Calculated properties

Crystal & Case & Functional & Remark & Dissociation energy at 0 K [eV] \\
\hline
WCl₂Br₂⁺ formation from gaseous WCl₃Br₂⁺ by neutral loss of Cl & - & ωB97M-V//ωB97X-D3(BJ) & not checked against measurements; far from the other functionals & 2.03 \\
gas-phase reaction ZrH₂F₂⁻ → ZrHF₂ + H⁻ & - & ωB97M-V//ωB97X-D3(BJ) & not checked against measurements & 3.19 \\
gas-phase dissociation Ru(acac)(cod)⁺ → Ru(acac)⁺ + cod & acac: acetylacetonato, cod: 1,5-cyclooctadiene & ωB97M-V//ωB97X-D3(BJ) & not checked against measurements & 3.74 \\
gas-phase dissociation Si(O)MeF⁻ → SiOF⁻ + CH3 & - & ωB97M-V//ωB97X-D3(BJ) & not checked against measurements & 1.51 \\
loss of H⁺ from gas-phase SiH₂FBr⁺ leaving neutral SiHFBr & - & ωB97M-V//ωB97X-D3(BJ) & not checked against measurements & 6.64 \\
MoFCl₄⁺ formation from gaseous MoFCl₅⁺ by neutral loss of Cl & - & ωB97M-V//ωB97X-D3(BJ) & not checked against measurements & 0.44 \\
CuF⁻ + F dissociation channel of isolated CuF₂⁻ & - & ωB97M-V//ωB97X-D3(BJ) & not checked against measurements & 5.90 \\
the gas-phase dissociation InMe2(CH2Ph)⁻ → InMe(CH2Ph)⁻ + CH3 & - & ωB97M-V//ωB97X-D3(BJ) & not checked against measurements & 1.64 \\
C₂F₅⁻ + Br dissociation channel of isolated C₂F₅Br⁻ & parent molecule: bromopentafluoroethane & ωB97M-V//ωB97X-D3(BJ) & not checked against measurements & 1.95 \\
gas-phase dissociation HfCpCl2⁺ → HfCl2 + Cp⁺ & - & ωB97M-V//ωB97X-D3(BJ) & not checked against measurements & 6.14 \\
CoF₂⁺ formation from gaseous CoF₂Cl⁺ by neutral loss of Cl & - & ωB97M-V//ωB97X-D3(BJ) & not checked against measurements; a ground state's spin is unsure & 1.22 \\
the gas-phase dissociation ZrF3(NMe2)⁺ → ZrF3⁺ + NMe2 & - & ωB97M-V//ωB97X-D3(BJ) & not checked against measurements & 3.27 \\
dissociation of gas-phase CN⁺ into N⁺ and C & parent molecule: cyano radical & ωB97M-V//ωB97X-D3(BJ) & not checked against measurements & 8.15 \\
gas-phase dissociation ZrF4(AsH3)⁺ (in loosely held pieces) → ZrF4⁺ + AsH3 & - & ωB97M-V//ωB97X-D3(BJ) & not checked against measurements & 4.54 \\
reaction FeF₂(CO)₄⁺(g) → FeF₂(CO)₃⁺(g) + CO(g) & - & ωB97M-V//ωB97X-D3(BJ) & not checked against measurements; a ground state's spin is unsure & 0.35 \\
unimolecular decomposition of gaseous Ga(SiH₃)⁺ to SiH₃⁺ and atomic gallium & - & ωB97M-V//ωB97X-D3(BJ) & not checked against measurements & 2.84 \\
gas-phase reaction GeOBr₂⁻ → GeOBr + Br⁻ & - & ωB97M-V//ωB97X-D3(BJ) & not checked against measurements & 2.05 \\
gas-phase dissociation Ir(hfac)⁺ → Ir + hfac⁺ (rearranged) & hfac: hexafluoroacetylacetonato & ωB97M-V//ωB97X-D3(BJ) & not checked against measurements; includes a large, rough spin-orbit shift & 5.53 \\
reaction Pd(CO)₂⁺(g) → Pd(CO)⁺(g) + CO(g) & - & ωB97M-V//ωB97X-D3(BJ) & not checked against measurements; unsure, as CCSD(T) disagrees & 1.40 \\
gas-phase dissociation Ta(NtBu)(OH)2⁻ → Ta(NtBu)(OH)⁻ + OH & - & ωB97M-V//ωB97X-D3(BJ) & not checked against measurements & 5.40 \\
gas-phase dissociation Mo(allyl)⁺ → Mo⁺ + allyl & - & ωB97M-V//ωB97X-D3(BJ) & not checked against measurements & 2.75 \\
the gas-phase dissociation GaH2(AsH3)⁻ → GaH(AsH3)⁻ + H & - & ωB97M-V//ωB97X-D3(BJ) & not checked against measurements & 2.75 \\
the gas-phase dissociation TaF4(NHtBu)⁻ → TaF3(NHtBu) + F⁻ & - & ωB97M-V//ωB97X-D3(BJ) & not checked against measurements & 3.70 \\
gas-phase dissociation Au(CNMe)⁺ → Au⁺ + CNMe & CNMe: methyl isocyanide & ωB97M-V//ωB97X-D3(BJ) & not checked against measurements; unsure, as CCSD(T) disagrees & 3.57 \\
gas-phase reaction IrF₂Cl₂⁻ → IrF₂Cl + Cl⁻ & - & ωB97M-V//ωB97X-D3(BJ) & not checked against measurements & 3.47 \\
the gas-phase dissociation SnMe2I2⁻ → SnMeI2⁻ + CH3 & - & ωB97M-V//ωB97X-D3(BJ) & not checked against measurements & 1.12 \\
gas-phase dissociation CoCp(N2)⁺ → Co(N2)⁺ + Cp & - & ωB97M-V//ωB97X-D3(BJ) & not checked against measurements & 3.41 \\
the gas-phase dissociation Hnacnac⁺ → CH3NC(CH3)CHC(CH3)NH + CH3⁺ & parent molecule: N,N'-dimethyl-2,4-pentanediimine (enamine) & ωB97M-V//ωB97X-D3(BJ) & not checked against measurements & 6.01 \\
loss of F⁺ from gas-phase CF₃NF₂⁺ leaving neutral NF₂CF₂ & parent molecule: pentafluoromethylamine & ωB97M-V//ωB97X-D3(BJ) & not checked against measurements & 11.61 \\
gas-phase dissociation Ru(allyl)(CO)⁺ → Ru(allyl)⁺ + CO & - & ωB97M-V//ωB97X-D3(BJ) & not checked against measurements & 1.50 \\
loss of F⁺ from gas-phase SnF(NH₂)⁺ leaving neutral Sn(NH₂) & - & ωB97M-V//ωB97X-D3(BJ) & not checked against measurements & 13.60 \\
reaction RuO₂H⁺(g, rearranged) → RuO₂⁺(g) + H(g) & - & ωB97M-V//ωB97X-D3(BJ) & not checked against measurements; unsure, as CCSD(T) disagrees & 3.84 \\